Simulation summary

Task: estimate the GW (G0W0@r2SCAN) result for Cu2MgSiSe2Te2 (space group C2).
Answer: computed band gap 1.55 eV

Task: estimate the GGA-PBEsol result for MgAlIn2 (space group I-4m2) (+3% biaxial (001) strain at constant perpendicular cell length).
Answer: lowest Γ-point phonon frequency excluding acoustic modes (imaginary reported as negative) 76.36 cm^-1